{"compound": "Y₂S₃(010) surface", "space_group": "No. 62", "system": "t_film = 3.8 Å", "method": "GGA-PBEsol", "electron affinity [eV]": 3.78}
{"compound": "CaOBr", "space_group": "No. 12", "system": "sheet, layer count 1", "method": "rVV10", "electron affinity [eV]": 5.03}
{"compound": "ordered Mg₀.₅Cd₀.₅S", "system": "(010) film, approximately 13 Å thick, with Zn on the outermost Mg sites", "method": "r²SCAN", "electron affinity [eV]": 4.83}
{"compound": "Al2Te3", "space_group": "Cc", "system": "(010) surface, 19.0 Å film", "method": "r²SCAN", "electron affinity [eV]": 3.90}
{"compound": "CdPbO₃(101̄1) surface", "space_group": "No. 148", "system": "t_film = 9.3 Å", "method": "r²SCAN", "electron affinity [eV]": 6.01}
{"compound": "HfZrSnS6", "system": "Ti substituting for Sn in a sheet, 1 in 4", "method": "HSE", "electron affinity [eV]": 5.57}
{"compound": "RhGaSe₃", "system": "neutral Se monovacancy (next to 1 Ga and 3 Rh) in a sheet, 20 atoms per supercell", "method": "SCAN", "remark": "doubtful", "electron affinity [eV]": 4.49}
{"compound": "ordered Cs₀.₂Rb₀.₈Br(110) surface", "space_group": "No. 139", "system": "t_film = 13.9 Å", "method": "r²SCAN", "electron affinity [eV]": 1.13}
{"compound": "ordered WS₁.₅Te₀.₅", "system": "vanadium dopant on a W site (next to 5 S and 1 Te) in a sheet, 1/12 substitution", "method": "HSE06+SOC", "remark": "doubtful", "electron affinity [eV]": 5.52}
{"compound": "CuAsO₄(110) surface", "space_group": "No. 109", "system": "t_film = 4.5 Å", "method": "HSE", "electron affinity [eV]": 7.12}
{"compound": "BiInS₃(001) surface", "space_group": "No. 62", "system": "t_film = 6.5 Å", "method": "HSE", "electron affinity [eV]": 3.73}
{"compound": "SrAu₂SnSe₄(010) surface", "space_group": "No. 23", "system": "t_film = 7.9 Å", "method": "SOGGA", "electron affinity [eV]": 4.26}
{"compound": "CsUAuSe₃(110) surface", "space_group": "No. 63", "system": "t_film = 8.0 Å", "method": "r²SCAN", "electron affinity [eV]": 3.88}
{"compound": "CaTlI₃", "system": "Hg dopant on a Tl site in a sheet, 1/6 substitution", "method": "GGA-PBEsol", "remark": "doubtful", "electron affinity [eV]": 4.85}
{"compound": "ScSeCl", "space_group": "No. 59", "system": "sheet, 2 monolayers", "method": "r2SCAN+D3(BJ)", "electron affinity [eV]": 4.62}
{"compound": "Ti₅Se₄(001) surface", "space_group": "No. 87", "system": "t_film = 3.4 Å", "method": "HSE", "electron affinity [eV]": 3.59}
{"compound": "AgIn₂Te₃I(010) surface", "space_group": "No. 8", "system": "t_film = 8.9 Å", "method": "GGA-PBEsol", "electron affinity [eV]": 4.26}
{"compound": "Zn₂AlNO₂(100) surface", "space_group": "No. 36", "system": "t_film = 4.7 Å", "method": "HSE", "electron affinity [eV]": 2.69}
{"compound": "YTaN2O", "space_group": "Pnma", "system": "(100) surface, 11.4 Å film", "method": "r2SCAN+rVV10", "electron affinity [eV]": 3.26}
{"compound": "MgCd₂Hg₂Te₅(010) surface", "space_group": "No. 44", "system": "t_film = 9.2 Å", "method": "HISS", "electron affinity [eV]": 3.80}
{"compound": "BiSb3Te6", "space_group": "P21/m", "system": "(010) surface, 4.3 Å film", "method": "HSE", "electron affinity [eV]": 3.85}
{"compound": "CaTiF₆(001) surface", "space_group": "No. 225", "system": "t_film = 12.3 Å", "method": "BEEF-vdW", "electron affinity [eV]": 5.04}
{"compound": "MgGaAs(001) surface", "space_group": "No. 5", "system": "t_film = 22.5 Å", "method": "GGA-PBEsol", "electron affinity [eV]": 3.24}
{"compound": "CsHg2GaSe4", "system": "(001) film, about 9 Å thick (on the ordered crystal's own axes)", "method": "GGA-PBEsol", "electron affinity [eV]": 3.91}